PET-MAD-S 1.6 (machine-learned potential) predicts that Ga2Al2SbAs3 (R3m) (remark: doubtful: the cell and its end members may not have kept one structure) has an energy relative to the composition-weighted average of GaAlSb$_{2}$ and GaAlAs$_{2}$ in their R3m forms of 12.83 meV/atom.